- indium gallium oxide (amorphous, 3 In per 1 Ga), In atom (bonded to 6 O; 3.72 Å from the defect) at an O vacancy holding two H (charge +2; as one H on metal and a hydroxyl; the missing O was bonded to 3 In and 1 Ga; nearest metals In at 2.1 Å, Ga at 2.2 Å, In at 2.2 Å, In at 2.5 Å and In at 3.4 Å): LAK on r2SCAN geometries (remark: such values missed their lab check, which had only other elements; a learned potential made the glass) QCC C_Q for In-115 166 MHz
- a-In<sub>2</sub>O<sub>3</sub>, In atom (bonded to 6 O; 2.58 Å from the defect) at two interstitial H from a split H2 (charge 0; as one H on metal and a hydroxyl; the metals nearest to either H are In at 1.9 Å, In at 2.1 Å, In at 2.6 Å, In at 2.6 Å and In at 3.1 Å): r2SCAN (remark: such values missed their lab check, which had only other elements; a learned potential made the glass; includes a lasting rearrangement of the glass) QCC C_Q for In-115 -147 MHz, η<sub>Q</sub> 0.38
- indium zinc oxide (amorphous, 1 In per 3 Zn), In atom (bonded to 5 O; 2.95 Å from the defect) at an O vacancy holding two H (charge +2; as one H on metal and a hydroxyl; the missing O was bonded to 3 In and 1 Zn; nearest metals Zn at 1.7 Å, In at 2.0 Å, In at 2.6 Å, In at 3.0 Å and In at 3.6 Å): LAK on r2SCAN geometries (remark: such values missed their lab check, which had only other elements; a learned potential made the glass) QCC C_Q for In-115 -278 MHz
- indium zinc oxide (amorphous, 5 In per 1 Zn), In atom (bonded to 5 O at 2.05 to 2.18 Å), sample 5, generated by quenching, no defect introduced: r2SCAN (remark: such values missed their lab check, which had only other elements; a learned potential made the glass) QCC C_Q for In-115 194 MHz, η<sub>Q</sub> 0.03
- amorphous oxide with a metal composition of In:Ga:Zn = 3:2:1, In atom (with a share of the trapped electrons; neighbours O at 2.12, 2.21, 2.22 and 2.34 Å; H at 2.11 Å; nearest metal Ga at 2.53 Å; 1.82 Å from the defect) at an O vacancy holding one H (charge -1; as H on metal; the missing O was bonded to 2 In and 1 Ga; nearest metals Ga at 1.7 Å, In at 1.8 Å, In at 2.2 Å, Ga at 3.1 Å and Ga at 3.4 Å): LAK on r2SCAN geometries (remark: such values missed their lab check, which had only other elements; a learned potential made the glass; it may ionize in a larger cell; metals trap two of the electrons, and in HSE06 such forms are almost never as stable as charge +1) QCC C_Q for In-115 -309 MHz, η<sub>Q</sub> 0.65
- amorphous In-Ga-Zn oxide (In:Ga:Zn = 4:1:1), In atom (with a share of the trapped electrons; neighbours O at 2.13, 2.23, 2.25 and 2.53 Å; nearest metal In at 2.96 Å; 1.79 Å from the defect) at an O vacancy (charge 0; the missing O was bonded to 4 In; nearest metals In at 1.8 Å, In at 2.1 Å, In at 2.2 Å, In at 2.8 Å and In at 3.5 Å): LAK on r2SCAN geometries (remark: such values missed their lab check, which had only other elements; a learned potential made the glass; includes a lasting rearrangement of the glass; the sign means little, as η is near 1) QCC C_Q for In-115 274 MHz, η<sub>Q</sub> 0.97
- amorphous In-Ga oxide (In:Ga = 2:1), In atom (bonded to 4 O at 1.99 to 2.20 Å), defect-free, quenched sample 5: HSE06 on r2SCAN geometries (remark: such values missed their lab check, which had only other elements; a learned potential made the glass) QCC C_Q for In-115 -368 MHz
- amorphous oxide with a metal composition of In:Ga:Zn = 2:3:1, In atom (bonded to 5 O; to 6 O without the defect; 3.02 Å from the defect) at interstitial H (charge -1; as a hydroxyl; nearest metals Zn at 2.3 Å, Zn at 2.4 Å, In at 2.6 Å, Ga at 2.6 Å and Ga at 2.7 Å): LAK on r2SCAN geometries (remark: such values missed their lab check, which had only other elements; a learned potential made the glass; metals trap two of the electrons, and in HSE06 such forms are almost never as stable as charge +1; includes a lasting rearrangement of the glass) QCC C_Q for In-115 205 MHz
- indium zinc oxide (amorphous, 2 In per 1 Zn), In atom (bonded to 5 O at 2.05 to 2.25 Å), sample 7, generated by quenching, no defect introduced: HSE06 on r2SCAN geometries (remark: such values missed their lab check, which had only other elements; a learned potential made the glass) QCC C_Q for In-115 -209 MHz
- indium gallium oxide (amorphous, 1 In per 1 Ga), In atom (bonded to 6 O; 3.92 Å from the defect) at two interstitial H from a split H2 (charge 0; as one H on metal and a hydroxyl; the metals nearest to either H are In at 1.8 Å, Ga at 2.3 Å, In at 2.7 Å, In at 2.7 Å and In at 2.8 Å): LAK on r2SCAN geometries (remark: such values missed their lab check, which had only other elements; a learned potential made the glass) QCC C_Q for In-115 -460 MHz
- amorphous oxide with a metal composition of In:Ga:Zn = 10:1:1, In atom (bonded to 5 O; 2.84 Å from the defect) at interstitial H (charge +1; as a hydroxyl; nearest metals In at 2.5 Å, In at 2.6 Å, In at 2.6 Å, In at 2.8 Å and In at 3.1 Å): r2SCAN (remark: such values missed their lab check, which had only other elements; a learned potential made the glass; includes a lasting rearrangement of the glass) QCC C_Q for In-115 108 MHz, η<sub>Q</sub> 0.60
- amorphous InGaZnO<sub>4</sub> quenched at 270 K/ps, In atom (bonded to 5 O; 3.90 Å from the defect) at an O vacancy with one H 2.1 Å away (charge -1; as H on metal; the missing O was bonded to 1 Ga and 3 Zn; the metals nearest to the vacant site are Ga at 1.7 Å, Zn at 1.8 Å, Zn at 2.0 Å, Zn at 2.6 Å and Zn at 2.7 Å): HSE06 on r2SCAN geometries (remark: such values missed their lab check, which had only other elements; a learned potential made the glass; it may ionize in a larger cell; metals trap two of the electrons, and in HSE06 such forms are almost never as stable as charge +1; includes a lasting rearrangement of the glass; the sign means little, as η is near 1) QCC C_Q for In-115 -249 MHz
- amorphous oxide with a metal composition of In:Ga:Zn = 5:1:6, In atom (bonded to 4 O; to 5 O without the defect; 2.48 Å from the defect) at an O vacancy holding one H (charge +1; as H on metal; the missing O was bonded to 2 In and 1 Ga; nearest metals Ga at 1.8 Å, In at 2.5 Å, In at 2.5 Å, Zn at 3.2 Å and In at 3.6 Å): r2SCAN (remark: such values missed their lab check, which had only other elements; a learned potential made the glass) QCC C_Q for In-115 -375 MHz, η<sub>Q</sub> 0.81
- amorphous oxide with a metal composition of In:Ga:Zn = 5:1:3, In atom (bonded to 5 O; to 6 O without the defect; 3.15 Å from the defect) at interstitial H (charge +1; as a hydroxyl; nearest metals In at 2.5 Å, In at 2.6 Å, Zn at 2.6 Å, In at 2.7 Å and Zn at 2.7 Å): LAK on r2SCAN geometries (remark: such values missed their lab check, which had only other elements; a learned potential made the glass) QCC C_Q for In-115 -98 MHz
- indium zinc oxide (amorphous, 1 In per 2 Zn), In atom (bonded to 6 O; 3.41 Å from the defect) at interstitial H (charge +1; as a hydroxyl; nearest metals Zn at 2.2 Å, Zn at 2.5 Å, In at 2.6 Å, In at 2.6 Å and In at 2.8 Å): HSE06 on r2SCAN geometries (remark: such values missed their lab check, which had only other elements; a learned potential made the glass; the sign means little, as η is near 1) QCC C_Q for In-115 140 MHz
- amorphous In-Ga-Zn oxide (In:Ga:Zn = 3:1:1), In atom (bonded to 5 O; 3.47 Å from the defect) at interstitial H (charge -1; as H on metal; nearest metals Ga at 1.8 Å, In at 1.9 Å, Zn at 3.0 Å, In at 3.4 Å and In at 3.4 Å): HSE06 on r2SCAN geometries (remark: such values missed their lab check, which had only other elements; a learned potential made the glass; usually not the lowest form at this charge) QCC C_Q for In-115 209 MHz